DFT results

- a 5-layer stack of WSe2 in AbA CaC AbA BcB CbC stacking, sites lettered from the bottom, anions in capitals: DFT (LDA) (remark: not checked against measurements) out-of-plane distance between the interfacial atomic planes of layers 1 and 2 from the bottom 3.083 Å, out-of-plane distance between the interfacial atomic planes of layers 2 and 3 from the bottom 3.090 Å, out-of-plane distance between the interfacial atomic planes of layers 3 and 4 from the bottom 3.088 Å, out-of-plane distance between the interfacial atomic planes of layers 4 and 5 from the bottom 3.064 Å
- isolated O⁰–Ru⁰ atom pair, lowest electronic state found, unrestricted calculation: scalar-relativistic CCSD(T) (remark: unlike r2SCAN's) twice the total spin projection (2S_z) at 0.6 Å 0.00, twice the total spin projection (2S_z) at 1.3 Å 0.00, twice the total spin projection (2S_z) at 1.4 Å 0.00, twice the total spin projection (2S_z) at 1.5 Å 2
- the gas-phase ligand exchange PtCl2(CO)2 + Zn(C2H5)2 → Pt(C2H5)Cl(CO)2 + Zn(C2H5)Cl: ωB97X-D3(BJ) ΔS_r(T = 298 K, P = 1 bar) -0.2 J/(mol K), reaction zero-point energy change ΔE_ZPE 3.7 kJ/mol
- amorphous oxide with a metal composition of In:Ga:Zn = 4:2:3, In atom (bonded to 6 O; 3.13 Å from the defect) at interstitial H (charge -1; as H on metal; nearest metals Zn at 1.6 Å, In at 2.1 Å, In at 2.9 Å, In at 3.0 Å and In at 3.1 Å): LAK on r2SCAN geometries (remark: such values missed their lab check, which had only other elements; a learned potential made the glass; usually not the lowest form at this charge) C_Q(¹¹⁵In) 141 MHz
- OH-terminated amorphous InGaZnO4 (6.9 OH nm⁻²), O atom (bonded to C and Si, and to Ga of the surface) of intact adsorbed Si(OEt)4, adsorption density 0.86 nm⁻²: HSE06 ΔSCF on r2SCAN+rVV10 geometries (remark: not checked against measurements; one small patch, and a learned potential made the glass; the surface is metastable, as it has a lower form; partly dissociated, with a bond stretched by over 18%; a bond of the surface opens) shift in oxygen 1s binding energy from that of oxygen bonded to carbon and silicon in tetraethoxysilane vapour -1.00 eV
- extra Al atom in H-free amorphous silicon oxycarbide with 9% C, +1 charge state, Fermi level at the middle of the gap, averaged over supercells using the most stable site in each: DFT (r2SCAN) (remark: not checked against measurements; the glass is a bond-switching model; the glass settled further in some cells) formation energy with μ_Al = E(bulk Al) 0.53 eV, E_sol (ref. free Al atom) -3.06 eV
- amorphous HfO2 surface with an OH density of 6.7 nm⁻², reaction [C2H5O]* + HfCp(NMe2)3 → NMe2* + [C2H5O]Hf(C5H5)(NMe2)2 (HfCp(NMe2)3 = (cyclopentadienyl)tris(dimethylamido)hafnium) at a full inhibitor layer of ethanol (bound by EtOH + OH* → C2H5O* + H2O; 5.9 per nm²), slab cell with a surface area of 1.19 nm²: HSE06-D3(BJ)//r2SCAN+rVV10 (remark: not checked against measurements; one patch of a glass that a learned potential made) reaction energy to the fully separated products, referenced to the separated reactants 0.52 eV
- aqueous cleavage of the As-O bond of As(OH)2-OAs(OH)2 (a cluster model of the native oxide of a III-V compound of As) by HCl, 3 extra explicit H2O, [preassociated etchant] = 1 M, direct route, no adduct: ωB97M-V/SMD//B3LYP-D4 (remark: this method missed its lab check) Gibbs free energy of association of the separated reactants into the reactant complex at 25 °C 13.0 kJ/mol, G(TS) − G(separated reactants) at 25 °C for forming As-Cl, breaking As-O and transferring H 52.2 kJ/mol, ΔG(separated reactants → product complex) at 25 °C 9.6 kJ/mol
- AlHCl2(ads) on RuAl(100) with Al termination: RPBE//rev-vdW-DF2 (remark: the same calculation in rev-vdW-DF2 missed its lab check) adsorption energy E_ads (negative = bound) -1.84 eV, formation energy (reference species: Al(s), HCl(g), H2(g)) -3.46 eV
- a-SiCN:H (39 at.% H, Si36N22C28H54), reaction Si-H + HBr → Si-Br + H2 of one molecule with one Si-H bond, attack at Si bearing 2 H and 2 C, leaving H attached to 1 Si, one 1.49 Å bond chosen as representative: PBE0-D3(BJ) on r2SCAN+rVV10 geometries (remark: barely checked against measurements; the glass is a bond-switching model; probably about 0.2 eV too low, to judge by coupled cluster on molecules) energy of the transition state with respect to the separated reactants (free molecule and glass) 0.95 eV, E_TS − E(lowest state of the molecule beside the bond) 1.39 eV
- amorphous SiO2 with 4.1 OH per nm², reaction O-H* + HfCp(NMe2)3 → O-Hf(C5H5)(NMe2)2* + HNMe2 (HfCp(NMe2)3 = (cyclopentadienyl)tris(dimethylamido)hafnium) at a full inhibitor layer of butylphosphonic acid (bound by BuPO3H2 + OH* → PC4H10O3* + H2O; 3.4 per nm²), 1.45 nm² cell: r2SCAN+rVV10 (remark: not checked against measurements; one patch of a glass that a learned potential made; the separated products may be too high; the slab has a lower form) reaction energy to the fully separated products, referenced to the separated reactants 0.31 eV
- hydroxylated monoclinic ZrO2(-111), with 4.5 bridging OH per nm²: r2SCAN+rVV10 (remark: a thin slab's edges, which may be those of its other face) E_V relative to E_vac -6.50 eV, vacuum-aligned conduction band minimum -2.13 eV
- dmap adsorbed on Ni/Si-terminated NiSi(111) precovered with 7.8 O per nm², 1.16 nm² cell, dmap: 1-dimethylamino-2-propoxide: RPBE//rev-vdW-DF2 (remark: the same calculation in rev-vdW-DF2 missed its lab check on clean surfaces; the surface itself rearranges; the layer rearranges into a lower form than its reference; the layer has a lower arrangement that the search missed; the search may have missed a lower arrangement of the layer) formation energy with CH4(g), H2O(g), NH3(g) and H2(g) as reference species 5.27 eV, weakening of adsorption relative to the clean surface (positive if weaker) 0.34 eV
- hexagonal AlN (aluminum nitride) (P63mc, hexagonal), mixed-type threading dislocation with Burgers vector a+c, Burgers vector b = 1/3⟨11-23⟩, ξ ∥ [0001], glide plane (1-100), most stable core structure found, periodic dipole array, core–core distance 17 Å: DFT (r2SCAN) (remark: not checked against measurements) pre-logarithmic factor of the dislocation elastic energy 2.389 eV/Å, mean dislocation formation volume per unit length for two dissimilar cores -0.1 Å³/Å
- an isolated pair of neutral Ne and Cl atoms, lowest electronic state found, relative to the separate atoms: scalar-relativistic CCSD(T) (remark: not checked against measurements) pair potential V(r) at r = 1.6 Å 4.519 eV, pair potential V(r) at r = 1.8 Å 2.135 eV, pair potential V(r) at r = 2 Å 0.977 eV, pair potential V(r) at r = 2.2 Å 0.430 eV, pair potential V(r) at r = 2.4 Å 0.178 eV, pair potential V(r) at r = 2.6 Å 0.065 eV
- wurtzite-type GaN with gadolinium substituted on 8.33% of the cation sites, 0 GPa, Ga44Gd4N48 quasirandom supercell, single configuration: DFT (r2SCAN) (remark: not checked against measurements) a lattice parameter 3.242 Å, unit-cell parameter c 5.232 Å
- Si(100)-(2×1):H, one H per surface dimer atom, reaction Si-H* + Si(nPr)(OMe)3 → Si-Si(nPr)(OMe)2* + MeOH (ligand exchange on a hydrogen-ended surface), lateral cell area of 1.18 nm²: ωB97M-V//r2SCAN+rVV10 (remark: not checked against measurements) ΔE‡ (from the adsorbed state) 1.97 eV, E_TS − E(separated reactants) 1.36 eV, reverse reaction barrier relative to the adsorbed product state 1.21 eV, overall barrier height, largest energy difference between any state and a later, higher one, counting desorption 1.97 eV
- Yb(C5H5)3(s), molecular crystal, P212121, Z = 4 (primitive cell): rev-vdW-DF2 ρ 2.142 g/cm^3, lattice constant along the shortest cell axis 7.854 Å, length of the second-longest crystallographic axis 8.161 Å, lattice constant along the longest cell axis 17.818 Å, wavenumber of the lowest-lying optical phonon at the Brillouin zone center 24 cm^-1
- the Al-terminated θ-CuAl2(110) / 8.2 F atoms per nm² / Al2-terminated θ-CuAl2(110) junction, listed from the bottom up, close-packed rows parallel: DFT (PBEsol) (remark: the same calculation in r2SCAN missed its lab check; an idealized interface) W_sep,min 0.76 J m⁻²
- gas-phase dissociative ionization e⁻ + n-C3F7I → C2F5⁺ + CF2I + 2 e⁻, parent molecule: heptafluoro-1-iodopropane: r2SCAN-D4//ωB97X-D3(BJ) thermochemical onset at 0 K 12.63 eV
- TiN(111) with a full O layer on the sites of the next N layer and one third of the O terminated by H, versus amorphous HfO2 (6.7 OH/nm²), initial uptake of tetrakis(dimethylamido)hafnium after the inhibitor butylphosphonic acid (100 Pa; a full layer wherever it stays), P_prec = 10 Pa: transition-state theory on optB88-vdW//r2SCAN+rVV10 (no better than guessing on published processes) (remark: r2SCAN+rVV10 missed its lab check on sticking probabilities; first steps on ideal surfaces, not a film's selectivity; one patch of a glass that a learned potential made; this approach missed its lab check on selectivity; uptake on HfO2 is rough; uptake on oxidised TiN is rough) orders of magnitude in uptake-rate ratio, oxidized TiN over HfO2, at 150 °C 5.1, orders of magnitude in uptake-rate ratio, oxidized TiN over HfO2, at 250 °C 6.4, orders of magnitude in uptake-rate ratio, oxidized TiN over HfO2, at 350 °C 7.2
- gas-phase reaction W(OMe)6 + NH3 → W(NH2)(OMe)5 + MeOH: CCSD(T)//PBE0-D3(BJ) (remark: not checked against measurements; the barrier from the reactants' complex may be much higher) Δ‡H (one step, 298 K, from separated reactants) 85.2 kJ/mol
- gaseous WCl2Br, name: bromodichlorotungsten: CCSD(T)//ωB97X-D3(BJ) (remark: not checked against measurements) ionisation energy (vertical) 8.31 eV, EA (vertical) 1.60 eV, adiabatic electron affinity 1.94 eV, first VDE of the corresponding monoanion 2.59 eV
- Zn/Hf co-doped rocksalt AlN with 16.7% Zn and 16.7% Hf on the cation sites, 0 GPa, Al32Zn8Hf8N48 quasirandom supercell, single configuration: r2SCAN+rVV10 (remark: this method missed its lab check) energy above the wurtzite phase 247.2 meV per formula unit
- gas-phase reaction TaCl4(OMe) → TaHCl4 + HCHO: PBE0-D3(BJ) (remark: not checked against measurements) ΔrH(298 K) 244.7 kJ/mol, reaction entropy change at 298 K, 1 bar 154 J/(mol K)
- alpha-aluminum trifluoride, Cu substitutional on Al: DFT (r2SCAN) (remark: the spin is unsure) no. of unpaired electrons for defect charge 0 2, no. of unpaired electrons for defect charge -1 1, no. of unpaired electrons for defect charge -2 0.0, local magnetic moment on the Cu atom in charge state 0, within its PAW sphere 1.22 μ_B, local magnetic moment on the Cu atom in charge state -1, within its PAW sphere 0.84 μ_B
- reaction Ru(tmm)* + O* → Ru(CH2C(CH)CH2)* + OH* on Ru(10-15), tmm: trimethylenemethane: harmonic transition-state theory on r2SCAN+rVV10//rev-vdW-DF2 (remark: the same calculation in rev-vdW-DF2 missed its lab check on barriers) 200 °C forward rate constant per site at unit coverages, log10(k/s⁻¹) -5.9, 300 °C forward rate constant per site at unit coverages, log10(k/s⁻¹) -2.7, 400 °C forward rate constant per site at unit coverages, log10(k/s⁻¹) -0.4, common logarithm of the rate constant of the back reaction in s⁻¹ per site, at 300 °C and unit coverages -0.9
- amorphous oxide with a metal composition of In:Ga:Zn = 2:1:1, O atom (bonded to 2 In and 2 Zn at 1.86 to 2.22 Å), pristine, quenched model 4: r2SCAN with semicore states (remark: such values missed their lab check; a learned potential made the glass) ¹⁷O quadrupole coupling C_Q (eQV_zz/h) -2.00 MHz
- cubic RuTi (Pm-3m, cubic), vacancy-mediated Cu diffusion, Ru-site substitutional–vacancy pair, vacancy also on the Ru site: optB86b-vdW on r2SCAN geometries (remark: the same calculation in r2SCAN missed its lab check; an upper bound) activation energy for diffusion with a frozen-in vacancy concentration 3.83 eV
- bare W(110) versus amorphous SiO2 with 4.1 OH per nm², initial uptake of HfCl4 after the inhibitor HCOOH (100 Pa; a layer with a one-molecule gap in each cell wherever it stays), precursor at 10 Pa: transition-state theory on rev-vdW-DF2//r2SCAN+rVV10 (no better than guessing on published processes) (remark: this method missed its lab check on sticking probabilities; first steps on ideal surfaces, not a film's selectivity; one patch of a glass that a learned potential made; the limits are for a further step that takes 1 s or no time; the slab has a lower form; this approach missed its lab check on selectivity; uptake on SiO2 may be too low; uptake on W(110) is rough) lower bound on log10 of the ratio of uptake rates, W(110) to SiO2, at 150 °C -10.9, upper limit of the log10 uptake-rate ratio W(110)/SiO2 at 150 °C 1.3
- polar orthorhombic (Pca21) Hf0.5Zr0.5O2 with Ti on 6.25% of the cation sites, 0 GPa, Hf15Zr15Ti2O64 quasirandom supercell, single configuration: DFT (LDA) (remark: not checked against measurements) tr(ε_∞)/3 5.48
- tetragonal perovskite barium titanium oxide, P substitutional on Ti: hybrid DFT (HSE06) (remark: the perfect host is probably unstable at 0 K) shortest P–O separation, defect charge +1 1.54 Å, P displacement from the ideal lattice site, charge state +1 0.53 Å